| compound | system | theory | remark | result |
|---|---|---|---|---|
| otherwise H-terminated Si(110) | band of the Si-H stretch of SiH bonded to three Si (2 modes per cell) beside the reacting site before the step BH3(g) → BH2* + H* (at two bonded surface atoms (bare Si and bare Si)), supercell cross-section 1.3 nm² | PBEsol | not checked against measurements; rough, from few k-points | infrared intensity per cell, sum of the two in-plane polarizations 140 km/mol |
| (101) surface of α-cristobalite SiO₂ with 4.9 Q³ silanols/nm² | band of the O-C stretch of CH bonded to two C and O (mixed with the Si-O stretch of OH bonded to Si; the lower in wavenumber of 2 such; one mode per cell) at the reacting site after the step O-SiMe3* + [AlMe2(OiPr)]2 → O-Al2Me3(OiPr)2* + SiMe4 (earlier: SiMe3(NMe2) binds at O-H and loses NMe2 as HNMe2), supercell cross-section 1.6 nm² | rev-vdW-DF2 | not checked against measurements; the product may have lower forms | IR band intensity per simulation cell (electric field along the surface normal) 1.3 km/mol |
| hydroxylated monoclinic HfO2(001), with 7.6 bridging OH per nm² | band of the Mo-O stretch of O bonded to Hf and Mo (one mode per cell) at the reacting site after the step O-H* + MoO2Cl2 → O-MoO2Cl* + HCl, 1.1 nm² cell | PBEsol | not checked against measurements; the product may have lower forms; rough, from few k-points | infrared intensity per cell, sum of the two in-plane polarizations 330 km/mol |
| (0001) face of beta-Si₃N₄ carrying 6.0 NH₂ sites and 6.0 NH sites per nm² | band of the antisymmetric N-H stretch of hydrogen-bonded NH2 bonded to Hf and Si (one mode per cell) at the reacting site after the step N-HfCl3* + N2H4 → N-HfCl2(NHNH2)* + HCl (earlier: HfCl4 binds at N-H and loses Cl as HCl), supercell cross-section 1.5 nm² | PBEsol | not checked against measurements; the product may have lower forms; rough, from few k-points | infrared intensity per cell, sum of the two in-plane polarizations 16 km/mol |